According to r2SCAN+rVV10, an unsupported (001) nanosheet comprising 6 cationic layers of m-Hf₀.₅Zr₀.₅O₂ (P21/c) (Hf and Zr in alternate planes, 2×1 cell, bare, doped with 2 Dy for Hf and 1 O vacancy per 53 Å² cell, dopants in the middle layers) (remark: not checked against measurements) has a ⟨ECoN⟩ of Dy of 6.3, an average bond length around dysprosium of 2.292 Å, an average Bader charge of Dy of 2.12 e, a minimum distance between dysprosium atoms of 4.90 Å, a nearest oxygen vacancy–dysprosium distance of 2.20 Å and an average bond vector change in regions remote from the dopants of 0.14 Å.